First-principles data

crystal; case; method; remark; result
a-In-Ga-O (In:Ga = 1:2) containing an H_i defect; averaged over samples; HISS + transition-state theory with r2SCAN prefactors; "a learned potential made the glass; the activation energy is too high, to judge by measurements"; "log10(D [cm²/s]) (q = +1, T = 100 °C) -20.1; log10(D [cm²/s]) (q = +1, T = 200 °C) -16.1; log10(D [cm²/s]) (q = +1, T = 300 °C) -13.5; log10(D [cm²/s]) (q = +1, T = 400 °C) -11.7"
interstitial hydrogen in amorphous indium gallium zinc oxide (In:Ga:Zn = 3:1:1); averaged over samples; HSE06 (relaxed in HSE06) + transition-state theory with r2SCAN prefactors; "a learned potential made the glass; the activation energy is too high, to judge by measurements"; log10(D [cm²/s]) (q = +1, T = 100 °C) -18.0
oxygen vacancy (V_O) in amorphous indium gallium zinc oxide with In:Ga:Zn = 3:2:1; 174-atom model no. 6; HISS + transition-state theory with r2SCAN prefactors; "a learned potential made the glass; not checked against measurements; corrected for the glass's own relaxation"; "log10(D [cm²/s]) (q = +2, T = 100 °C) -27.2; log10(D [cm²/s]) (q = +2, T = 200 °C) -21.4; log10(D [cm²/s]) (q = +2, T = 300 °C) -17.6; log10(D [cm²/s]) (q = +2, T = 400 °C) -15.0"
oxygen vacancy (V_O) in amorphous indium gallium zinc oxide with In:Ga:Zn = 4:1:1; 174-atom model no. 5; HISS + transition-state theory with r2SCAN prefactors; "a learned potential made the glass; not checked against measurements; a lower path may be missing"; "log10(D [cm²/s]) (q = +2, T = 100 °C) -20.9; log10(D [cm²/s]) (q = +2, T = 200 °C) -17.0; log10(D [cm²/s]) (q = +2, T = 300 °C) -14.4; log10(D [cm²/s]) (q = +2, T = 400 °C) -12.6"
interstitial hydrogen in amorphous indium gallium zinc oxide (In:Ga:Zn = 1:2:1); 171-atom model no. 6; HSE06 (relaxed in HSE06) + transition-state theory with r2SCAN prefactors; "a learned potential made the glass; the activation energy is too high, to judge by measurements"; log10 defect diffusivity (cm²/s), 200 °C, EF at conduction band minimum, trapping at q = -1 -11.4
an O vacancy in amorphous In2O3; mean over samples; r2SCAN + transition-state theory; "a learned potential made the glass; not checked against measurements; some of HISS's saddles weren't converged"; log10(D [cm²/s]) (q = +2, T = 100 °C) -16.5
hydrogen interstitial (H_i) in amorphous Ga2O3; 180-atom model no. 5; HISS + transition-state theory with r2SCAN prefactors; "a learned potential made the glass; the activation energy is too high, to judge by measurements"; "log10 defect diffusivity (cm²/s), 100 °C, EF at conduction band minimum, trapping at q = -1 -34.2; log10 defect diffusivity (cm²/s), 200 °C, EF at conduction band minimum, trapping at q = -1 -27.3; log10 defect diffusivity (cm²/s), 300 °C, EF at conduction band minimum, trapping at q = -1 -22.8; log10 defect diffusivity (cm²/s), 400 °C, EF at conduction band minimum, trapping at q = -1 -19.6"
a-Ga-Zn-O (Ga:Zn = 1:1) containing an H_i defect; 162-atom model no. 1; DD-PBE0 + transition-state theory with r2SCAN prefactors; "a learned potential made the glass; the activation energy is too high, to judge by measurements"; log10(D [cm²/s]) (q = +1, T = 100 °C) -18.8
a-In-Mg-O (In:Mg = 5:1) containing an H_i defect; 145-atom model no. 4; r2SCAN + transition-state theory; "a learned potential made the glass; the activation energy is too high, to judge by measurements on In-Ga-Zn oxides"; "log10(D [cm²/s]) (q = +1, T = 100 °C) -13.4; log10(D [cm²/s]) (q = +1, T = 200 °C) -11.0; log10(D [cm²/s]) (q = +1, T = 300 °C) -9.4; log10(D [cm²/s]) (q = +1, T = 400 °C) -8.3"
a-Ga-Zn-O (Ga:Zn = 5:1) containing an H_i defect; 174-atom model no. 6; r2SCAN + transition-state theory; "a learned potential made the glass; the activation energy is too high, to judge by measurements"; log10(D [cm²/s]) (q = +1, T = 100 °C) -23.3
interstitial H in amorphous InGaZnO4; 168-atom sample no. 8; DD-PBE0 + transition-state theory with r2SCAN prefactors; "a learned potential made the glass; the activation energy is too high, to judge by measurements; corrected for the glass's own relaxation"; "log10(D [cm²/s]) (q = +1, T = 100 °C) -19.0; log10(D [cm²/s]) (q = +1, T = 200 °C) -15.4"
a-In-W-O (In:W = 5:1) containing an H_i defect; 165-atom model no. 5; r2SCAN + transition-state theory; "a learned potential made the glass; the activation energy is too high, to judge by measurements on In-Ga-Zn oxides"; "log10(D [cm²/s]) (q = +1, T = 100 °C) -15.4; log10(D [cm²/s]) (q = +1, T = 200 °C) -12.6; log10(D [cm²/s]) (q = +1, T = 300 °C) -10.8; log10(D [cm²/s]) (q = +1, T = 400 °C) -9.5"
interstitial H in amorphous In-Ti oxide (In:Ti = 5:1); 155-atom sample no. 1; r2SCAN + transition-state theory; "a learned potential made the glass; the activation energy is too high, to judge by measurements on In-Ga-Zn oxides"; "log10(D [cm²/s]) (q = +1, T = 100 °C) -18.3; log10(D [cm²/s]) (q = +1, T = 200 °C) -14.6; log10(D [cm²/s]) (q = +1, T = 300 °C) -12.2; log10(D [cm²/s]) (q = +1, T = 400 °C) -10.6"
a-In-Zn-O (In:Zn = 1:3) containing an H_i defect; 153-atom model no. 7; HISS + transition-state theory with r2SCAN prefactors; "a learned potential made the glass; the activation energy is too high, to judge by measurements"; "log10(D [cm²/s]) (q = +1, T = 100 °C) -18.4; log10(D [cm²/s]) (q = +1, T = 200 °C) -14.6; log10(D [cm²/s]) (q = +1, T = 300 °C) -12.2; log10(D [cm²/s]) (q = +1, T = 400 °C) -10.5"
interstitial H in amorphous In-Ga-Zn oxide (In:Ga:Zn = 2:1:1); 171-atom sample no. 3; DD-PBE0 + transition-state theory with r2SCAN prefactors; "a learned potential made the glass; the activation energy is too high, to judge by measurements"; "log10(D [cm²/s]) (q = +1, T = 100 °C) -18.2; log10(D [cm²/s]) (q = +1, T = 200 °C) -14.4; log10(D [cm²/s]) (q = +1, T = 300 °C) -12.0; log10(D [cm²/s]) (q = +1, T = 400 °C) -10.3"
interstitial H in amorphous In-Ga-Zn oxide (In:Ga:Zn = 3:1:2); 168-atom sample no. 5; HISS + transition-state theory with r2SCAN prefactors; "a learned potential made the glass; the activation energy is too high, to judge by measurements"; log10(D [cm²/s]) (q = +1, T = 100 °C) -17.9
interstitial H in amorphous In-Ga-Zn oxide (In:Ga:Zn = 1:4:1); mean over samples; HSE06 + transition-state theory with r2SCAN prefactors; "a learned potential made the glass; the activation energy is too high, to judge by measurements"; log10 defect diffusivity (cm²/s), 100 °C, EF at conduction band minimum, trapping at q = -1 -19.7
interstitially incorporated H in amorphous In–Ga–Sn–Zn–O (atomic ratio In:Ga:Sn:Zn = 2:1:1:2); 145-atom model no. 2; HSE06 (relaxed in HSE06) + transition-state theory with r2SCAN prefactors; "a learned potential made the glass; the activation energy is too high, to judge by measurements on In-Ga-Zn oxides"; "log10(D [cm²/s]) (q = +1, T = 100 °C) -18.4; log10(D [cm²/s]) (q = +1, T = 200 °C) -14.8; log10(D [cm²/s]) (q = +1, T = 300 °C) -12.4; log10(D [cm²/s]) (q = +1, T = 400 °C) -10.7"
interstitial hydrogen in amorphous indium tin zinc oxide (In:Sn:Zn = 1:1:1); 150-atom model no. 3; DD-PBE0 + transition-state theory with r2SCAN prefactors; "a learned potential made the glass; the activation energy is too high, to judge by measurements on In-Ga-Zn oxides"; "log10(D [cm²/s]) (q = +1, T = 100 °C) -16.6; log10(D [cm²/s]) (q = +1, T = 200 °C) -13.8; log10(D [cm²/s]) (q = +1, T = 300 °C) -11.9; log10(D [cm²/s]) (q = +1, T = 400 °C) -10.6"
a-In-Si-O (In:Si = 5:1) containing an H_i defect; averaged over samples; r2SCAN + transition-state theory; "a learned potential made the glass; the activation energy is too high, to judge by measurements on In-Ga-Zn oxides"; "log10 defect diffusivity (cm²/s), 100 °C, EF at conduction band minimum, trapping at q = -1 -19.0; log10 defect diffusivity (cm²/s), 200 °C, EF at conduction band minimum, trapping at q = -1 -15.3; log10 defect diffusivity (cm²/s), 300 °C, EF at conduction band minimum, trapping at q = -1 -12.9; log10 defect diffusivity (cm²/s), 400 °C, EF at conduction band minimum, trapping at q = -1 -11.2"
interstitial hydrogen in amorphous indium gallium zinc oxide (In:Ga:Zn = 1:1:4); 156-atom model no. 1; DD-PBE0 + transition-state theory with r2SCAN prefactors; "a learned potential made the glass; the activation energy is too high, to judge by measurements"; "log10(D [cm²/s]) (q = +1, T = 100 °C) -15.6; log10(D [cm²/s]) (q = +1, T = 200 °C) -12.6"